Computed values

a freestanding Hf₀.₅Zr₀.₅O₂ membrane with (100) faces and 6 cation layers, derived from the polar oIII polymorph (Pca2_1) (P along c, Hf and Zr in alternate planes, 1×2 periodicity, bare slab, doping 1 Ba_Hf and 1 V_O per 51 Å², dopant sites in the second cation plane from the face with the lower vacuum level before doping) was studied in one-shot HSE06 on r2SCAN+rVV10 orbitals and geometries (remark: not checked against measurements; includes a lasting rearrangement of the host), where its doping energy per Ba atom, rock-salt BaO source and m-HfO₂ sink equals 0.721 eV per Ba.